Calculated properties

| Compound | Space group | System | observed | Theory | Remark | Result |
|---|---|---|---|---|---|---|
| monoclinic Ta2ScYO8 | No. 3 | - | - | DFT-PBEsol | - | average volume per atom 12 Å3/atom |
| orthorhombic lanthanum dititanate | No. 36 | - | La2Ti2O7 (P21): optical gap = 4.0 eV | PBE0+D3(BJ) | - | theoretical largest energy gap near the Fermi level 5.372 eV; theoretical energy gap between occupied and unoccupied states 5.372 eV |
| orthorhombic NbTaN2 | No. 38 | (1 0 0) surface, 10.3 Å thick layer | - | DFT-PBE | - | vacuum work function 4.2 eV |
| Mg4Sn2SiGeN8 | P1 | - | - | DFT-PBE | doubtful: it includes the strain energy of another functional's geometry | mixing enthalpy with respect to Pc Mg2SnGeN4 and Pc Mg2SnSiN4 0.126 meV per atom |
| cubic iron | No. 225 | (0 0 1) surface, 3.4 Å thick layer | Fe (Im-3m): work function = 4.4 eV ((001) face, approximate value) | DFT (LDA) | doubtful | vacuum work function 4.7 eV |
| orthorhombic copper germanium selenide | - | (0 1 0) surface, 17.8 Å thick layer | - | DFT-PBE | doubtful | mean density of states in a window of roughly ±0.2 eV centred on E_F 0.160 states/eV per atom |
| alpha-silicon nitride | - | point defect C_N (site 1 of 4), 1 of 16 replaced | - | DFT-PBEsol | - | ΔE_sub 3.9 eV |
| rhombohedral Ge4Si3C | No. 160 | point defect Al_Ge (site 2 of 4), 1 of 16 replaced | - | DFT-PBEsol | - | mean density of states in a window of roughly ±0.4 eV centred on E_F 0.123 states/eV per atom |
| orthorhombic GaAl2BNP3 | No. 38 | point defect Si_N, 1 of 4 replaced | - | DFT-PBEsol | doubtful | ΔE_sub 3.1 eV |
| hexagonal indium(III) phosphide | No. 194 | (10-10) surface, 10.1 Å thick layer | InP (zincblende, F-43m): work function = 4.65 eV (5e+15 carriers per cm³, 300 K, n-type, photoemission) | DFT-PBE | - | vacuum work function 5.3 eV |
| tetragonal lanthanum nickel borocarbide | No. 139 | (1 0 0) surface, 3.8 Å thick layer | - | r2SCAN+rVV10 | - | vacuum work function 3.9 eV |
| rhombohedral Cu3InO2 | No. 166 | (0001) surface, 6.5 Å thick layer | - | DFT-PBE | - | E_vac − E_VBM 4.7 eV |